{"formula": "CsRbInBiI6", "sg": "F-43m", "xc": "r2SCAN", "remark": "doubtful: the cell and its end members may not have kept one structure", "excess enthalpy over a mechanical mixture of Fm-3m Cs2InBiI6 and Fm-3m Rb2InBiI6 [meV per atom]": 0.046}